First-principles data

According to r2SCAN with HSE06 band edges, a zirconium vacancy (V_Zr) in wurtsalt ZnZrN2 (remark: further charges may be stable) has a (4+/2+) defect level above the top of the valence band of 0.45 eV and a (4+/2+) defect level below the bottom of the conduction band of 2.76 eV. At the r2SCAN meta-GGA level, rhombohedral PdPt3Sb8 [R-3] shows a principal EFG component Vzz at the Pt site of -6.59 ×10²¹ V/m² and a ηQ(Pt) of 0.24. According to r2SCAN meta-GGA, tetragonal MnPt2Zn [P4/mmm] has a principal EFG component Vzz at the Pt site of 16.5 ×10²¹ V/m² and a ηQ(Pt) of 0.61. At the r2SCAN + SOC level, Al2WO6 [P42/mnm] shows an intrinsic S at 900 K of -190 μV/K. At the r2SCAN + SOC level, tetragonal WMn2Pt9 [P4/mmm] shows a magneto-crystalline anisotropy energy density K_MCA of -0.76 MJ/m³ and a magneto-crystalline anisotropy energy E_MCA of -0.43 meV per magnetic atom. At the r2SCAN+rVV10 level, Ba8As3P2 [P2/m] shows a mean atomic volume of 41.3 Å³/atom. According to r2SCAN + SOC, RuZn3 [I4/mmm] has a Ru orbital magnetic moment (spin quantization axis along c) of 0.041 Bohr magnetons and an orbital magnetic moment of ruthenium with spins along the a axis of 0.031 Bohr magnetons. At the r2SCAN+rVV10 level, orthorhombic Sr6Au2Ga [Fmmm] shows a density of states at the Fermi level of 0.54 per eV per atom and a Sommerfeld parameter γ from the bare DOS at EF of 11.34 mJ/(mol K²). According to r2SCAN meta-GGA, Sc3CuZn [Cmcm] has an elastic modulus c13 of 41.7 GPa. At the r2SCAN meta-GGA level, Sr5Mg4Ga4 [I4/m] shows a Ga quadrupolar coupling magnitude of 11.4 MHz and a highest-frequency Ga NQR line of 5.80 MHz. At the r2SCAN + SOC level, valence-band holes in rhombohedral Bi6GeSe10 [R-3m] (remark: The undoped crystal's own electrons and holes change the coefficient by 10 μV/K or more up to 10¹⁸ per cm³ at 300 K, up to 10¹⁹ at 600 K and up to 10²⁰ at 900 K, and the second set's often at heavier doping and lower temperature too. Those values, of which some even have their sign reversed, hang on the gap, and on giving electrons and holes the same relaxation time. r2SCAN usually makes a gap too narrow. HSE06 gives these bands a gap of 0.18 eV) shows a Seebeck coefficient at 600 K and a carrier concentration of 1e+18 cm⁻³ of -44 μV/K. At the r2SCAN+rVV10 level, the 121Sb Mössbauer resonance in tetragonal SrSbTe2F [P4/nmm] shows a Sb quadrupole interaction eQV_zz of 2.87 mm/s, a principal EFG component Vzz at the Sb site of -6.54 ×10²¹ V/m² and a ηQ(Sb) of 0.00. According to HSE06 hybrid DFT, Cd 3d5/2 core-level photoemission in chalcopyrite CdSnAs2 has an EB referred to the Fermi level of 402.25 eV. At the r2SCAN + SOC level, tetragonal Hf2MnAu [P4/mmm] shows a magneto-crystalline anisotropy energy density K_MCA of 1.30 MJ/m³ and a magneto-crystalline anisotropy energy E_MCA of 0.60 meV per magnetic atom. At the r2SCAN+rVV10 shifted to the HSE06 gap level, tetragonal CsCl2 [I4/mmm] shows a zero-frequency electronic refractive index of 1.87, a RI at 589 nm of 2.01 and an Abbe value of 6.2. At the r2SCAN+rVV10 level, the 193Ir Mössbauer spectrum of Ag6IrCl12 [R-3] shows a QS(Ir) of 0.13 mm/s, a principal EFG component Vzz at the Ir site of 0.83 ×10²¹ V/m² and a ηQ(Ir) of 0.00. At the r2SCAN with HSE06 band edges level, Al on Zr's site in BaZr(BO3)2 [R-3] (in the growth that favours it most) (remark: further charges may be stable) shows a defect formation energy E^f for a mid-gap Fermi level of 0.04 eV. At the r2SCAN + SOC level, cubic CrZn7 [Fm-3m] shows a Cr orbital magnetic moment (spin quantization axis along c) of -0.018 Bohr magnetons and an orbital magnetic moment of chromium with spins along the a axis of -0.016 Bohr magnetons. At the r2SCAN meta-GGA level, monoclinic Ti4VFe [C2/m] shows a Curie–Weiss temperature of -159 K. According to r2SCAN+U+rVV10, monoclinic NH4VO(PO4)·H2O [P21] has a vibrational free energy F_vib at T = 1000 K of -5 meV/atom. According to r2SCAN with HSE06 band edges, an aluminum vacancy (V_Al) in monoclinic GaAl2P3 [Cc] (Wyckoff 4a (0.5, 0.08, 0.5), at the chemical potential limit that most favors the defect) (remark: further charges may be stable) has a defect formation energy E^f for a mid-gap Fermi level of 3.58 eV. According to r2SCAN meta-GGA, orthorhombic La(CO3)(OH) [P212121] (temperature: 300 K) has an ω at 90% κph accumulation of 181 cm-1. According to r2SCAN with HSE06 band edges, a titanium-on-aluminum substitution (Ti_Al) in tetragonal MgAl2SiN4 [I-42m] (growth conditions giving the lowest defect formation energy) (remark: further charges may be stable) has a defect formation energy E^f for a mid-gap Fermi level of 0.52 eV. According to r2SCAN+rVV10, tetragonal LaCuOS(001)/zircon-type HfSiO4(100) has a work of separation per unit area of 0.66 J m-2 and an interfacial dipole energy of 1.09 eV. At the revTPSS level, α-Cs3Sb2Cl9 [P321] shows a ΔEf of -1.48 eV atom⁻¹. According to r2SCAN meta-GGA, PdAg6Au2 [C2/m] has a ηQ(Pd) of 0.02, a principal EFG component Vzz at the Au site of 3.08 ×10²¹ V/m² and a ηQ(Au) of 0.29. At the r2SCAN + SOC level, valence-band holes in 51R-SiC [R3m] shows a Seebeck coefficient at 600 K and a carrier concentration of 1e+18 cm⁻³ of 691 μV/K, a Seebeck coefficient at 600 K and a carrier concentration of 1e+19 cm⁻³ of 493 μV/K, a Seebeck coefficient at 600 K and a carrier concentration of 1e+20 cm⁻³ of 297 μV/K and a Seebeck coefficient at 600 K and a carrier concentration of 1e+21 cm⁻³ of 124 μV/K. According to HSE06 + SOC, an In0.125Al0.375Ga0.5N/GaN heterostructure, pseudomorphic on ZnO(0001) (remark: this method failed a lab check: barrier for holes) has a valence-band offset (first layer minus the second layer) of -0.200 eV. According to r2SCAN + SOC, valence-band holes in orthorhombic Sr2SnS3F2 [Pnma] has a Seebeck coefficient at 600 K and a carrier concentration of 1e+18 cm⁻³ of 736 μV/K, a Seebeck coefficient at 600 K and a carrier concentration of 1e+19 cm⁻³ of 538 μV/K, a Seebeck coefficient at 600 K and a carrier concentration of 1e+20 cm⁻³ of 343 μV/K and a Seebeck coefficient at 600 K and a carrier concentration of 1e+21 cm⁻³ of 169 μV/K. According to r2SCAN meta-GGA, Pd15PtZn4 [P4/mmm] has a principal EFG component Vzz at the Pt site of -6.66 ×10²¹ V/m² and a ηQ(Pt) of 0.00. At the r2SCAN meta-GGA level, high-temperature BaGeO3 shows an αV/3 at 1000 K of 14.7 ppm/°C. At the r2SCAN + SOC level, tetragonal FeNi4Cu3 [I4/mmm] shows a Fe orbital magnetic moment (spin quantization axis along c) of 0.044 Bohr magnetons and an orbital magnetic moment of iron with spins along the a axis of 0.055 Bohr magnetons.